Task: estimate the PBE+D3 result for the (11-20) surface of wurtzite CuCl [P63mc] (7.7 Å film).
Answer: ionisation energy 5.09 eV

Task: estimate the PBEsol+D3 result for the (110) surface of 3C-SiC [F-43m] (15.5 Å film, hydrogen-capped).
Answer: ionisation energy 5.02 eV

Task: estimate the DFT-LDA result for a (11-20)-oriented trigonal AlAsIn2P2 surface [P3m1] (6.2-Å-thick slab).
Answer: ionisation energy 5.35 eV

Q: What does HSE06 hybrid DFT give for a (110) thin film of mercuric selenide (approximately 9 Å thick)?
A: The ionisation energy is 5.77 eV.

Q: What does DFT-LDA give for a two-dimensional structure of monoclinic Hf4S10Zr [C2/m] (number of layers: 2)?
A: The ionisation energy is 6.38 eV.

Task: estimate the DFT (PBE) result for a (010)-oriented monoclinic GeN4Si2 surface [P21/m] (5.9-Å-thick slab).
Answer: ionisation energy 6.21 eV

Task: estimate the WC result for a neutral O vacancy (site 3 of 3) in a sheet of HfO3TeZr (24 atoms/cell) (remark: doubtful).
Answer: ionisation energy 4.52 eV

Q: What does DFT (PBE) give for a (110)-oriented zinc-blende GeSi surface (hydrogen-terminated film, 6.0 Å thick)?
A: The ionisation energy is 4.75 eV.

Task: estimate the HSE06@PBE result for a (110)-oriented orthorhombic AlAs2Ga surface [Pmn21] (10.8-Å-thick slab).
Answer: ionisation energy 5.23 eV

Q: What does DFT-LDA give for a two-dimensional structure of rhombohedral Bi2MnTe4 [R-3m] (number of layers: 2)?
A: The ionisation energy is 4.73 eV.

Q: What does PBE+D3(BJ) give for a two-dimensional structure of rhombohedral GaInSSe [R3m] (number of layers: 3) (remark: doubtful)?
A: The ionisation energy is 5.69 eV.

Q: What does PBEsol+D3(BJ) give for a two-dimensional structure of tetragonal lithium hydroxide [P4/nmm] (number of layers: 4)?
A: The ionisation energy is 4.82 eV.